At the RPBE on PBEsol geometries level, Ar replacing Ta at a ⟨100⟩ dislocation of edge character in Ta (Im-3m) (⟨100⟩(011) slip system, dislocation line along ⟨011⟩, one defect every 9.3 Å along the dislocation) (remark: the same calculation in r2SCAN missed its lab check) shows a binding energy to the dislocation (positive if they attract) of 2.27 eV.
According to rev-vdW-DF2, SiCl4 on iPr-amd-precovered Ni/Si-terminated NiSi(111) (1.3 iPr-amd/nm²) (1.54 nm² cell, iPr-amd: N,N'-diisopropylacetamidinate) has a net Bader charge on the adsorbate of -0.04 e, a work function change on adsorption of 0.15 eV and a highest harmonic wavenumber of the adsorbate of 594 cm-1.
According to DFT (r2SCAN), cesium interstitial in amorphous La2O3 (E_F at midgap) (remark: not checked against measurements; a learned potential made the glass) has a most stable charge state of 1 e.
At the LAK on r2SCAN geometries level, an O atom (bonded to 3 Ga at 1.85 to 1.89 Å) (the higher in coupling of 2 such) in a-Ga2O3 (defect-free, melt-quenched sample 8) (remark: such values missed their lab check; a learned potential made the glass) shows a quadrupole coupling C_Q of ¹⁷O of 5.93 MHz.
According to DFT (r2SCAN), a Ga atom (with a share of the trapped electrons; neighbours O at 1.85, 1.86 and 2.13 Å; nearest metal Ga at 2.41 Å; 2.76 Å from the defect) at interstitial H (charge -1; as a hydroxyl; nearest metals Zn at 2.2 Å, Zn at 2.5 Å, Ga at 2.7 Å, Ga at 2.8 Å and Ga at 3.0 Å) in a-GaZnO (Ga:Zn = 1:1) (remark: such values missed their lab check; a learned potential made the glass; metals trap two of the electrons) has a quadrupole coupling C_Q of ⁷¹Ga of 34.4 MHz and a field-gradient asymmetry η of 0.70.
At the r2SCAN+rVV10//rev-vdW-DF2 level, the decomposition of surface-bound CNH2 to surface-bound CNH and hydrogen adatom on Pt(111) (remark: not checked against measurements) shows a reaction energy (each species adsorbed separately) of 0.60 eV.
According to DFT (r2SCAN), interstitial O atom in the vicinity of the a-HfO2/a-Al2O3 interface (within amorphous Al2O3, 1.5 Å off interface 1, attached to 2 O in charge state q = +2, to 2 Al and 1 Hf in charge state q = -2) (remark: one site in one model; shallow levels aren't counted) has a stable charge with the Fermi level at the VBM of amorphous HfO2 of 0.00 e and a stable charge with the Fermi level at the CBM of amorphous HfO2 of -2 e.
According to r2SCAN-D4/SMD//B3LYP-D4, the wet-etch step in which aqueous Cl⁻ breaks the Ti-N bond of Ti(OH)3-NHTi(OH)3 (a surface cluster model of surface-oxidized titanium nitride) (extra explicit waters: 3, etchant: 1 M, path: new group binds to the metal first) (remark: this method missed its lab check; the change with temperature is unreliable; the metal has fewer neighbors than in many solids, so may react far more easily than its film; the metal may hold too few waters; ωB97M-V's barriers on metals are below measured ones; forms with a further bridge, which can be much lower, were left out) has a log10 of the Eyring rate per bond in s⁻¹ (80 °C, 1 mol/L of etchant) of 9.7.
According to transition-state theory on rev-vdW-DF2//r2SCAN+rVV10, the reaction O-H* + O-La(C5H5)2* → (O)2La(C5H5)* + CpH (later ligand exchange; following O-H* + LaCp3 → O-La(C5H5)2* + CpH; the grafted La is bonded to one O and two OH of the surface) on OH-functionalized amorphous SiO2 (4.1 groups/nm²) (1.45 nm² supercell) (remark: r2SCAN+rVV10 missed its lab check on barriers; a higher saddle may lie on the way; one patch of a glass that a learned potential made) has a log10 of the rate constant of crossing the barrier in s⁻¹ (100 °C) of 4.5, a log10 of the rate constant of crossing the barrier in s⁻¹ (200 °C) of 6.3, a log10 of the rate constant of crossing the barrier in s⁻¹ (300 °C) of 7.4 and a log10 of the rate constant of crossing the barrier in s⁻¹ (400 °C) of 8.2.
At the DFT (r2SCAN) level, a Zn atom (bonded to 4 O; 3.98 Å from the defect) (the higher in coupling of 2 such) at an O vacancy (charge +2; the missing O was bonded to 3 In and 1 Zn; nearest metals In at 2.2 Å, Zn at 2.4 Å, In at 2.4 Å, In at 2.5 Å and Zn at 2.8 Å) in a-InGaZnO (In:Ga:Zn = 2:1:3) (remark: such values missed their lab check; a learned potential made the glass) shows a quadrupole coupling C_Q of ⁶⁷Zn of 40.2 MHz and a field-gradient asymmetry η of 0.04.
According to CCSD(T)//ωB97X-D3(BJ), the gas-phase protolysis Al(CH3)2Cl + CH3SH → Al(CH3S)(CH3)Cl + CH4 has a reaction enthalpy at 298 K of -106.5 kJ/mol.
According to DFT (r2SCAN), Au on Ti's site in tetragonal SrTiO3 (I4/mcm) (charge +1) (remark: such values missed their lab check) has an initial-state O 1s binding-energy shift from the perfect crystal (mean over 6 atoms 2.0 Å from the defect's centre) of 0.74 eV, an initial-state O 1s binding-energy shift from the perfect crystal (one atom 4.3 Å from the defect's centre) of 0.11 eV and an initial-state O 1s binding-energy shift from the perfect crystal (one atom 4.4 Å from the defect's centre) of 0.11 eV.
At the ωB97M-V/SMD//B3LYP-D4 level, the aqueous cleavage of the Si-O bond of Si(OH)2F-OSiH3 (a cluster model of SiO2) by F⁻ (6 further explicit waters, etchant at 1 mol/L, associative path) (remark: this method missed its lab check; the change with temperature is unreliable) shows a Gibbs energy barrier at 80 °C (largest rise from the reactants or any minimum reached first) of 68.0 kJ/mol and a log10 of the Eyring rate per bond in s⁻¹ (80 °C, 1 mol/L of etchant) of 2.8.
According to harmonic transition-state theory on optB88-vdW//rev-vdW-DF2, the reaction Rh(Me-amd)(CO)2* → Rh(Me-amd)(CO)* + CO* on Rh(111) precovered with 6.4 CH3 per nm² (1.57 nm² cell, Me-amd: N,N'-dimethylacetamidinate) (remark: the same calculation in rev-vdW-DF2 missed its lab check on clean surfaces' barriers; the saddle has no imaginary mode on a rigid slab; may be too fast, as any rise to the separated fragments isn't counted) has a log10 of the forward rate constant in s⁻¹ (200 °C) of 12.7, a log10 of the forward rate constant in s⁻¹ (300 °C) of 12.8 and a log10 of the forward rate constant in s⁻¹ (400 °C) of 12.8.
According to r2SCAN+rVV10 on r2SCAN geometries, an extra In atom in amorphous Zr2Al2O7 (Fermi level at mid-gap) (remark: not checked against measurements; a learned potential made the glass) has a most stable charge state of 3 e.
At the r2SCAN+rVV10 level, α-In2Se3-type In2SeTe2 QL, atomic order Se-In-Te-In-Te (bottom first) (relative to polar (tetrahedral site at bottom), AbCaB stacking with both metal sites octahedral and the middle anion centred, own lattice) (remark: not checked against measurements; rough, as the gap is nearly or fully closed) shows an energy relative to the polar form of 45.14 meV per 5-atom cell.
According to rev-vdW-DF2 on rescaled r2SCAN+rVV10 geometries, cleavage along the (11-20) plane of C (P63/mmc) (graphite-type, cleavage between atomic planes with spacing d = 1.23 Å) (remark: not checked against measurements; may depend on the slab's thickness; the clean faces are a reconstruction, which may need heat to form) has a relaxed work of separation (both faces together, in the 1×1 cell) of 6.62 J/m².
At the r2SCAN+rVV10 level, the band of the antisymmetric In-O stretch of O bonded to Hf and three In (mixed with the In-O stretch of O bonded to Hf and two In; one mode per cell) at the reacting site after the step HfCl4 → HfCl3* + Cl* on bare bixbyite In2O3(111) (cell area 1.8 nm²) (remark: not checked against measurements; the product may have lower forms; less sure, as it couples to atoms that were held) shows an infrared intensity (per cell, field normal to the surface) of 9.5 km/mol.
At the DFT (r2SCAN) level, the Ia-3 phase of In2O3 with selenium incorporated at 3.12% of its indium sites (9.5×10²⁰ dopants per cm³) (charge-neutral periodic doping, site bonded to 6 oxygen atoms, cell fixed to the undoped r2SCAN lattice, dopant site symmetry 1, no spin-orbit interaction) (remark: the same calculation in HSE06 missed its lab check; another form is close in energy, and other methods may prefer it) shows a calculated change in the band gap on doping (between the host-like band edges) of 0.207 eV.
At the r2SCAN+rVV10//rev-vdW-DF2 level, adsorbed CHC(C)CH(O)CC on Ir(100) (remark: the same calculation in rev-vdW-DF2 missed its lab check) shows a formation energy (against CH4(g), H2O(g) and H2(g)) of 8.77 eV.
At the r2SCAN ΔSCF on r2SCAN+rVV10 geometries level, an F atom (bonded to Si, and to Ta of the surface; one of 3 alike) of intact adsorbed SiF4 on TaN(100) (cubic, clean, distorted) (θ = 0.65 nm⁻²) (remark: not checked against measurements; the thin slab distorts; the surface is metastable, as it has a lower form; partly dissociated, with a bond stretched by over 18%; the slab is probably too thin, so it may be 0.4 eV off) shows a core-level F 1s binding-energy shift (relative to F bonded to Si in gaseous SiF4, after adding the adsorbate-free surface's work function) of -5.41 eV, an initial-state part of the F 1s shift (relative to F bonded to Si in gaseous SiF4, after adding the adsorbate-free surface's work function) of -1.64 eV and a final-state (screening) part of the F 1s shift (relative to F bonded to Si in gaseous SiF4, after adding the adsorbate-free surface's work function) of -3.77 eV.
At the LAK with a full core hole on r2SCAN geometries level, an O atom (neighbours Ga at 1.85 Å (which has 4 O), Ga at 1.90 Å (4 O), Ga at 1.98 Å (5 O)) in InGaZnO4 quenched into the amorphous state at 270 K ps⁻¹ (defect-free quenched configuration #6, spectral broadening 1 eV, measured ZnO peak used as the energy calibration standard) (remark: such values missed their lab check; a learned potential made the glass) shows an onset of the O K-edge absorption (where the cross-section reaches 0.25 Mb) of 532.67 eV, a centroid of the O K-edge absorption (over 528 to 548 eV) of 538.66 eV, a peak energy of the O K-edge absorption (1st of 4 peaks) of 534.5 eV, a peak energy of the O K-edge absorption (2nd of 4 peaks) of 536.4 eV, a peak energy of the O K-edge absorption (3rd of 4 peaks) of 539.3 eV and a peak energy of the O K-edge absorption (4th of 4 peaks) of 545.6 eV.
At the hybrid DFT (HSE06) level, the nitrogen–germanium complex (N_i–Ge_Al) in AlN (charge +1, spin 1/2, about Cs symmetry, nucleus: Ge with 4 N at 1.83 to 1.86 Å, part of the defect, 1.83 Å from the atom with the most spin) shows a quadrupole coupling eQVzz/h of ⁷³Ge of -20.3 MHz, a field-gradient asymmetry η of 0.54, a net spin on the atom (in its Voronoi cell) of -0.005 electrons, a net s spin on the atom (in its PAW sphere) of -0.004 electrons, a net p spin on the atom (in its PAW sphere) of -0.010 electrons and a net d spin on the atom (in its PAW sphere) of 0.005 electrons.
At the r2SCAN with half a core hole level, an O atom (neighbours Ga at 1.87 Å (which has 4 O), Zn at 1.91 Å (3 O), In at 2.18 Å (5 O), In at 2.48 Å (6 O); 2.47 Å from the defect) at an O vacancy (charge +2; the missing O was bonded to 2 In, 1 Ga and 1 Zn; nearest metals In at 2.3 Å, In at 2.3 Å, Ga at 2.3 Å, Zn at 2.4 Å and Ga at 3.6 Å) in amorphous In-Ga-Zn oxide (In:Ga:Zn = 3:2:1) (1 eV broadening, energy scale calibrated to ZnO's measured peak) (remark: not checked against measurements; a learned potential made the glass; includes a lasting rearrangement of the glass) shows a peak cross-section of the O K-edge absorption (1st of 2 peaks) of 1.50 Mb and a peak cross-section of the O K-edge absorption (2nd of 2 peaks) of 0.95 Mb.
According to r2SCAN with HSE06 band edges, tin substituting for phosphorus (SnP) in ordered In0.25Al0.75P (P-43m) (alloy with ordered site occupancies, growth conditions best suited to forming the defect, μ_Sn − μ_Sn(elemental) = 0 eV, μ_P − μ_P(elemental) = -0.76 eV) (remark: not checked against measurements) has a formation energy with Fermi level at valence band top (charge +2) of 1.55 eV, a formation energy with Fermi level at valence band top (charge +1) of 1.78 eV, a formation energy with Fermi level at valence band top (charge 0) of 2.34 eV, a formation energy with Fermi level at valence band top (charge -1) of 3.48 eV and a formation energy with Fermi level in mid gap of 2.28 eV.
According to r2SCAN+rVV10, Cl-capped Ge(111) (Cl:Ge = 1:1 in the top layer) carrying 7.2 adsorbed O per nm² (1.25 nm² surface cell) (remark: a rebuilt layer, which a real surface needn't reach) has a mean Bader charge (added O bonded to 2 Ge, with at least one of those over 0.6 Å above it) of -1.29 e and a mean O-Ge bond length (added O bonded to 2 Ge, with at least one of those over 0.6 Å above it) of 1.766 Å.
According to optB86b-vdW on r2SCAN geometries, interstitial vanadium diffusion in W2N (I41/amd) (remark: not checked against measurements; the host's order may not be its lowest) has a migration barrier (along [010]) of 0.24 eV, a migration barrier (in all three dimensions) of 0.63 eV and a solution energy at the highest saddle (against bulk V) of 5.97 eV.
According to G0W0@ωB97X-D3(BJ)//ωB97X-D3(BJ), gaseous ZrCl3(NEt2) (name: trichloro(diethylamido)zirconium) (remark: not checked against measurements) has a binding energy of occupied level 7 (counted from the highest, with levels of like energy grouped) of 13.1 eV, a binding energy of occupied level 8 (counted from the highest, with levels of like energy grouped) of 13.4 eV, a binding energy of occupied level 9 (counted from the highest, with levels of like energy grouped) of 13.7 eV, a binding energy of occupied level 10 (counted from the highest, with levels of like energy grouped) of 14.1 eV, a binding energy of occupied level 11 (counted from the highest, with levels of like energy grouped) of 15.0 eV and a binding energy of occupied level 12 (counted from the highest, with levels of like energy grouped) of 16.9 eV.
According to DFT (r2SCAN), magnesium substituting for titanium (MgTi) in anatase TiO2 (μ_tot(q = -1) = 1 μB, μ_tot(q = -2) = 0 μB) (remark: one charge is never the lowest (negative U); from an extrapolated curve; such values missed their lab check) has a relaxation energy (charge -1, from the geometry of charge -2) of 0.83 eV and a Huang Rhys factor (charge -1, from the geometry of charge -2) of 20.
At the harmonic transition-state theory on RPBE//rev-vdW-DF2 level, the reaction AlCpCl2* → AlCpCl* + Cl* on Al-terminated NiAl(100) (remark: an adsorbate's ring lies on the surface, and has nearly left its metal) shows a log10 of the forward rate constant in s⁻¹ (200 °C) of 9.2, a log10 of the forward rate constant in s⁻¹ (300 °C) of 9.8, a log10 of the forward rate constant in s⁻¹ (400 °C) of 10.3 and a log10 of the backward rate constant in s⁻¹ (300 °C, per site at unit coverages) of 9.6.
At the harmonic transition-state theory on rev-vdW-DF2 level, SiClOCH3* ⟶ SiOCH3* + Cl* on the Si-terminated ZrSi2(021) surface (c < a < b) (remark: this method missed its lab check on barriers) shows a log10 of the forward rate constant in s⁻¹ (200 °C) of 7.9, a log10 of the forward rate constant in s⁻¹ (300 °C) of 8.7, a log10 of the forward rate constant in s⁻¹ (400 °C) of 9.3 and a log10 of the backward rate constant in s⁻¹ (300 °C, per site at unit coverages) of 2.4.
According to optB86b-vdW on r2SCAN geometries, an interstitial zinc atom (Zn_i) in MoC (P-6m2) (remark: not checked against measurements) has a solution energy (against bulk Zn) of 6.64 eV.